Calculations on a recoiling Al atom in AlN (P63mc) (wurtzite structure, bonded to 4 N, 192-atom cell at 0 K, kicked along [-0.7 1 -0.3 0.12], 50° from pointing at a bonded neighbour, on a line that passes 0.8 Å from the Al atom 3.0 Å ahead, one trajectory after a recoil of 39.1 eV) with r2SCAN molecular dynamics yield a PKA displacement at t = 3.36 fs of 0.56 Å, a PKA displacement at t = 4.72 fs of 0.77 Å, a PKA displacement at t = 7.54 fs of 1.20 Å, a PKA displacement at t = 10.54 fs of 1.61 Å, a PKA displacement at t = 16.61 fs of 2.27 Å and a PKA displacement at t = 24.52 fs of 2.86 Å.
With r2SCAN molecular dynamics, we obtain for the Si recoil in Si (Fd-3m) (144-atom simulation box at 0 K, one trajectory at recoil energy 20.6 eV, 4 bonded Si neighbours, knock-on along [0.78 0.26 1] at 25° to the direction towards one of them, Si atom 3.7 Å forward along the recoil axis and 0.9 Å off it) a PKA displacement at t = 3.82 fs of 0.45 Å, a PKA displacement at t = 4.81 fs of 0.56 Å, a PKA displacement at t = 8.03 fs of 0.89 Å, a PKA displacement at t = 12.1 fs of 1.19 Å, a PKA displacement at t = 16.85 fs of 1.46 Å and a PKA displacement at t = 24.37 fs of 1.85 Å.